Simulation summary

Task: estimate the HSE result for a complex of substitutional Zn on the Al site and substitutional Zn on the Al site in sapphire (Al$_2$O$_3$) (charge 0, spin 1, about Ci symmetry, nucleus: O with 3 Al at 1.83 to 1.94 Å and 1 Zn at 1.91 Å, 3.01 Å from the atom with the most spin, mean of 2 alike) (remark: HSE06, which gave the structure, may spread the hole too far).
Answer: p-orbital spin population in the atom's PAW sphere 0.037 electrons

Q: What does G0W0@r2SCAN + r2SCAN relaxation energies give for substitutional Ag on the Si site in zircon (ZrSiO$_4$) (remark: less sure for a partly filled d or f shell; the host's gap may be too narrow; not converged with the cell's size; not checked against measurements)?
A: The transition level ε(0/+2) measured from the VBM is 1.43 eV, the transition level ε(-1/0) measured from the VBM is 2.01 eV, the transition level ε(-2/-1) measured from the VBM is 3.16 eV and the transition level ε(-3/-2) measured from the VBM is 4.33 eV.

Q: What does r²SCAN give for an O atom (bonded to 2 In and 1 Zn at 1.95 to 2.09 Å) in amorphous indium-zinc oxide (2:1 In:Zn) (defect-free, melt-quenched sample 5) (remark: such values missed their lab check; a learned potential made the glass)?
A: The ¹⁷O quadrupolar coupling constant C_Q is 5.01 MHz and the electric field gradient asymmetry parameter is 0.52.

Task: estimate the rev-vdW-DF2 result for the band of the antisymmetric N-C stretch of CH2 bonded to C and N (mixed with the rock of CH3 bonded to C; rock of CH2 bonded to C and N; one mode per cell) at the reacting site after the step O-SiMe3* + SiH2(NEt2)2 → O-SiH2(NEt2)* + SiMe3(NEt2) (earlier: SiMe3(NMe2) binds at O-H and loses NMe2 as HNMe2) on α-cristobalite SiO$_2$(101) surface with 4.9 single silanol groups per nm² (1.6 nm² supercell) (remark: not checked against measurements; the product may have lower forms).
Answer: IR band intensity per simulation cell (electric field along the surface normal) 62 km/mol

Q: What does optB86b-vdW on r2SCAN geometries give for substitutional Bi on the Ti site in TiB$_2$ in P6/mmm (element-rich limits at μ$_i$ = μ$_i$(pure element) or where a vacancy formation energy reaches zero, other compounds neglected) (remark: not checked against measurements; may not be converged with the cell's size)?
A: The Bi impurity formation energy in the Ti-rich limit, referenced to bulk Bi is 10.51 eV and the Bi impurity formation energy in the B-rich limit, referenced to bulk Bi is 7.22 eV.

Task: estimate the r2SCAN+rVV10 result for Mg-doped layered hexagonal BeO (4.17% of cation sites, layers held flat) (zero pressure, one Be$_{46}$Mg$_2$O$_{48}$ SQS) (remark: not checked against measurements).
Answer: lattice constant a 2.714 Å and unit-cell dimension along the c axis 5.075 Å

Task: estimate the HSE06-D3(BJ)//r2SCAN+rVV10 result for the etch step H(g) → H (on the site's neighbour Si), with none of the surface's bonds parted (the first reaction of H• near the Si-Si back bond of (*Si)2SiCl2; once the site has reacted with 1 Cl2) on chlorine-passivated Si$_{0.5}$Ge$_{0.5}$(100)-2×1 surface with a single Cl bonded to every dimer atom (near the site: one Si that starts bonded to Si at 2.33, Si at 2.35, Si at 2.35 and Ge at 2.41 Å, 1.22 nm² cell) (remark: includes the strain of a crowded layer; its k-points omit Γ, so the gap may be too wide; one random arrangement of the alloy; the saddle may be that of another motion).
Answer: computed transition-state bandgap of the thin slab with surface states 1.86 eV

Q: What does HSE06-D3(BJ)//r2SCAN+rVV10 give for a neutral Sb atom on Si's site in H-covered Si(001)-2×1, strained by +1.5% in its plane (2.44 nm² cell) (remark: a state is metallic, and so sensitive to the k-mesh; its electronic state is in doubt; its k-points omit Γ, so the gap may be too wide)?
A: The computed gap of the thin slab with its surface states (with Sb in the third atomic layer (between the dimer rows)) is 0.10 eV, the highest occupied level of the slab (with Sb in the third atomic layer (between the dimer rows), relative to vacuum) is -3.58 eV, the lowest unoccupied level of the slab (with Sb in the third atomic layer (between the dimer rows), relative to vacuum) is -3.48 eV, the computed gap of the thin slab with its surface states (with Sb in the third atomic layer (under a dimer row)) is 0.12 eV, the highest occupied level of the slab (with Sb in the third atomic layer (under a dimer row), relative to vacuum) is -3.62 eV and the lowest unoccupied level of the slab (with Sb in the third atomic layer (under a dimer row), relative to vacuum) is -3.50 eV.

Task: estimate the ωB97M-V/SMD//B3LYP-D4 result for the aqueous cleavage of the Si-O bond of SiF-O at a bridgehead of the cage Si(OSiH2O)3SiH (a cluster model of SiO2) by HF2⁻ (with 3 extra explicit water molecules and 1 M etchant, via an associative route) (remark: this method missed its lab check).
Answer: gas-phase electronic contribution to the activation free energy at 25 °C -66.2 kJ/mol, solvation contribution to the Gibbs free energy of activation (implicit solvent, 25 °C) 42.7 kJ/mol, ΔZPE‡ at 25 °C 10.2 kJ/mol, thermal enthalpy contribution to ΔG‡ at 25 °C 1.4 kJ/mol and −TΔS‡ at 25 °C 54.0 kJ/mol

Q: What does r2SCAN+rVV10 give for a single Zn adatom at a close-packed step of Ta(110) (remark: this method missed its lab check on barriers; the program warned about an electronic state; the slab's magnetism may be an artefact)?
A: The diffusion barrier for hops on the terrace above the step is 0.199 eV, the E$_a$ for step descent by hopping (initial state at the upper step edge) is 0.477 eV, the Ehrlich-Schwoebel (ES) barrier, hopping mechanism, as descent saddle minus terrace saddle is 0.351 eV, the step-descent barrier by exchange, from the upper step edge is 0.844 eV and the Ehrlich–Schwoebel barrier for exchange (step-descent saddle energy minus terrace saddle energy) is 0.718 eV.

Q: What does ωB97M-V//ωB97X-D3(BJ) give for the reactant complex of the gas-phase abstraction Rh(EtCp)(CO)2 + F → Rh(cyclo[C(CHCH3)CHCHCHCH])(CO)2 + HF (doublet) (remark: not checked against measurements)?
A: The relative enthalpy at 298 K (vs. separated reactants) is -199.2 kJ/mol.

Q: What does BEEF-vdW on rev-vdW-DF2 geometries give for an ordered monolayer of the sulfonic acid C18H38O3S (R-SO3H → RSO3* + ½ H2, R = octadecyl) on bare RuAl(110) (3.99 molecules per nm², 1 per cell) (remark: not checked against measurements; r2SCAN+rVV10's magnetism here may be an artefact)?
A: The ΔE$_{rxn}$ per molecule (vs uncoated surface + gas, negative if favourable) is -2.30 eV and the work function of the bare surface is 4.91 eV.

Task: estimate the PBEsol (partly with r2SCAN force constants) + T-matrix and Boltzmann transport result for substitutional Cr on the Al site in 2H-AlN (orientation-averaged, defect charge -1, spin moment 4 μ$_B$, concentration 1·10²⁰ cm⁻³, neglecting scattering by free electrons and holes) (remark: the same calculation in r2SCAN missed its lab check on dopants that give free carriers; the defect's scattering is probably a little low; leaves out scattering by the defect's spin or reorientation; sensitive to a small gap between the defect's levels).
Answer: lattice thermal conductivity at 300 K with defect scattering from force-constant changes only 127 W/mK

Task: estimate the optB88-vdW on rev-vdW-DF2 geometries result for an ordered monolayer of the phosphonic acid C18H39O3P (R-PO(OH)2 → RPO3* + H2, R = octadecyl) on clean Ru(0001) (4.54 molecules per square nanometre, with 2 in the computational cell) (remark: not checked against measurements; noisy by about 0.05 eV).
Answer: work function of the bare surface 5.31 eV

Task: estimate the r2SCAN+rVV10 on rescaled rev-vdW-DF2 geometries result for Ir in place of one Si atom 4.4 Å below the Si-terminated tetragonal MoSi2(112) surface (remark: the same calculation in rev-vdW-DF2 missed its lab check on pure metals).
Answer: ΔE$_{sub}$ (Ir from Ir(s), Si to Si(s)) 2.90 eV

Task: estimate the r2SCAN on r2SCAN+rVV10 geometries result for intact adsorbed MoF6 on clean hexagonal La$_2$O$_3$(0001) (0.83 nm⁻² coverage) (remark: partly dissociated, with a bond stretched by over 18%; at best metastable, as a reacted form is lower; a bond of the surface opens).
Answer: ΔE$_{vac}$ (adsorbate-covered minus adsorbate-free surface) 1.29 eV

Q: What does r2SCAN molecular dynamics give for the recoil ejection of SiH from the surface of initially bare Si(111), with adatoms and rest atoms (2×2), then modified (added H: 2.6 per nm²) (kick along the outward normal to the group SiH as a whole, which has 3 Si-Si bonds to the surface and whose Si lies 2.86 Å below the highest atom, 1.54 nm² cell at 0 K, one trajectory after a recoil of 8.937 eV)?
A: The potential energy change ΔV at 107.41 fs along the trajectory is 7.91 eV.

Q: What does LAK ΔSCF on r2SCAN geometries give for a Ga atom (neighbours O at 1.85, 1.86, 1.89 and 1.92 Å; nearest metal Ga at 2.80 Å; 3.62 Å from the defect) at interstitial H (charge +1; as a hydroxyl; nearest metals Ga at 2.3 Å, Ga at 2.3 Å, Ga at 2.5 Å, Ga at 2.5 Å and Ga at 3.1 Å) in Ga$_2$O$_3$ in the amorphous state (remark: not checked against measurements; a learned potential made the glass; without the cell's charged background, about 0.2 eV higher per unit of positive charge)?
A: The XPS chemical shift ΔE$_b$ of the Ga 2p level relative to its mean in the defect-free film is 0.16 eV.

Q: What does r²SCAN give for Zr migration by the vacancy mechanism in VN in P-6m2 (on V's site, paired with a vacancy of V) (remark: this method missed its lab check; a structure wasn't relaxed in its final electronic state)?
A: The activation energy of diffusion at a fixed vacancy concentration is 1.70 eV.

Q: What does HSE06 ΔSCF give for a C atom (bonded to 4 Si at 1.87 to 1.89 Å; 4.9 Å from the defect's centre; 3.9 Å into the 4H-SiC from the interface at the Si face (0001) of 4H-SiC) at interstitial H (charge -1; 7.0 Å into the 4H-SiC from the interface at the C face (000-1) of 4H-SiC) in a stack of 4H-SiC with SiO$_2$ films on its polar faces (model 3) (remark: atoms' shifts narrowly missed their lab check; one small model of the interface)?
A: The C 1s BE shift vs. the same atom without the defect is -0.32 eV.

Task: estimate the PBEsol ΔSCF on r2SCAN geometries result for a complex of substitutional Al on the Si site and substitutional F on the C site in 4H-SiC (4H polytype, charge 0, on the C site with 4 Si at 1.89 Å and the Si site with 4 C at 1.89 to 1.90 Å, atom: F with 1 Si at 1.70 Å and 1 Al at 1.85 Å, part of the defect) (remark: such values missed their lab check, which had only other elements).
Answer: F 1s core-level shift with respect to F_C in the +1 charge state -0.49 eV

Q: What does B3LYP-D4/C-PCM with no outer waters give for [Ru(NH$_3$)$_3$(H$_2$O)$_4$]⁴⁺ in the aqueous phase (capped trigonal prismatic, spin multiplicity 1)?
A: The harmonic wavenumber of the highest-frequency mode is 3767 cm-1.

Task: estimate the LAK on r2SCAN+rVV10 geometries result for 2H-WSe$_2$:Fe (P63/mmc, [Fe] = 6.7×10²⁰ cm⁻³, 4.17% of W sites) (bulk layered crystal, periodic array of neutral dopants, at the pristine r2SCAN+rVV10 lattice, dopant on a -6m2 site, spin-orbit coupling not included) (remark: not checked against measurements; another form is close in energy, and other methods may prefer it; the valence band edge is ill-defined).
Answer: computed average majority-spin in-gap impurity band energy relative to the VBM 0.64 eV, computed E$_{bottom}$(in-gap impurity band, majority spin) − E$_V$ 0.50 eV, computed top of the spin-up (majority) in-gap impurity band, referenced to the valence band top 0.84 eV, occupancy of the majority-spin in-gap impurity band 0.0 %, percentage iron character of the dopant-induced in-gap band in the majority spin channel 5 % and contribution of the atoms neighboring Fe to the majority-spin in-gap impurity band 13 %

Q: What does r2SCAN+rVV10 give for sphalerite-type AlN with Be and Zr occupying 4.17% and 4.17% of the cation sublattice, respectively (zero pressure, one Al$_{44}$Be$_2$Zr$_2$N$_{48}$ SQS)?
A: The N effective coordination number is 4.0 and the d$_{mean}$(N), bond length is 1.895 Å.

Task: estimate the r²SCAN result for I-doped ZnSe (F-43m, 6.9×10²⁰ cm⁻³, 3.12% of Se sites substituted) (without spin-orbit coupling, periodic arrangement of neutral dopant atoms, undoped bulk r2SCAN cell dimensions) (remark: the same calculation in HSE06 missed its lab check).
Answer: optical band gap widening of the undoped host with the same number of electrons in the rigid-band model 1.286 eV, optical mass for the same number of electrons added to the frozen bands of the undoped host 0.390 m_0 and rigid-band unscreened plasma energy of the pristine host at equal electron density 1.56 eV

Task: estimate the PBEsol ΔSCF on HSE06 geometries result for an O atom (bonded to 2 Si at 1.62 to 1.64 Å with an angle of 129°; 2.8 Å from the defect's centre; 4.9 Å into the amorphous SiO2 from the interface) at a Si dangling bond (backed by three O) with added OH (charge 0; 5.4 Å into the amorphous SiO2 from the interface) in a stack of SiO$_2$/Si(001) structure after nitridation (remark: atoms' shifts narrowly missed their lab check; one small model of the interface).
Answer: O 1s BE shift (reference: mean peak position inside the amorphous SiO$_2$, defect absent) 0.37 eV, O 1s binding energy shift due to initial-state effects, relative to the line averaged over the interior of the amorphous SiO$_2$ before the defect is introduced 0.43 eV and final-state term in ΔE$_B$(O 1s), taking the interior mean of the defect-free amorphous SiO$_2$ as zero -0.06 eV

Q: What does DD-r2SCAN give for an Al-site vacancy in rhombohedral perovskite LaAlO$_3$ (spin state with total moment 1 μB for defect charge 0 and 0 μB for defect charge -1) (remark: the same atoms are lower as another defect; one charge is never the lowest (negative U); the carrier changes its orbital on the way; from an extrapolated curve; such barriers missed their lab check, and real ones can be far lower)?
A: The classical hole-capture energy barrier from the crossing of the configuration-coordinate curves, initial charge -1 is 0.00 eV.

Q: What does DD-RSH-CAM give for a W interstitial in ordered Ga$_{0.5}$Al$_{0.5}$Sb in P$\bar{4}$m2 (ordered alloy) (remark: a lower state may be missing; spin-orbit coupling matters here, and is left out; less sure for a partly filled d or f shell; a charge may not be stable; this method missed its lab check)?
A: The transition level ε(+1/+2) measured from the VBM is 0.14 eV and the transition level ε(+1/+2) measured down from the CBM is 1.02 eV.

Q: What does optB88-vdW//rev-vdW-DF2 give for atomic I adsorbed on Al-terminated θ-CuAl2(001) precovered with 15.7 Al per nm² (1.46 nm² surface supercell) (remark: the same calculation in rev-vdW-DF2 missed its lab check on clean surfaces)?
A: The adsorption energy E$_{ads}$ (negative = bound) is -2.83 eV and the change in E$_{ads}$ with respect to the pristine surface (positive = less strongly bound) is 0.00 eV.

Task: estimate the HSE result for substitutional N on the O site in anatase TiO$_2$ in I4$_1$/amd (spin state with total moment 1 μB for defect charge 0 and 0 μB for defect charge -1) (remark: one charge is never the lowest (negative U); such values missed their lab check).
Answer: emission FWHM at 0 K for electron capture in charge state 0 0.63 eV

Task: estimate the r2SCAN on HSE06 geometries result for substitutional Cr on the Zr site in monoclinic ZrO$_2$ (charge -2, spin 2, about C1 symmetry, nucleus: Cr with 4 O at 1.98 to 2.12 Å, part of the defect and with the most spin) (remark: transition-metal guests' couplings missed their lab check; the orbital term is left out, and may be large; in a test radical the isotropic part was over 25% off the all-electron value).
Answer: ⁵³Cr isotropic hyperfine parameter a 8.88 MHz and b(⁵³Cr) (hyperfine convention A∥ = a$_{iso}$ + 2b) -4.80 MHz

Q: What does HSE06 on r2SCAN geometries give for an added Ta atom in a-Si$_3$N$_4$ (q = 0, ensemble mean over amorphous models, lowest-energy site in each) (remark: not checked against measurements; a learned potential made the glass; the guest binds to a flaw of the glass in some cells; charge or spin leaves the guest in some cells)?
A: The E$_{sol}$ vs. isolated Ta atom is -6.05 eV.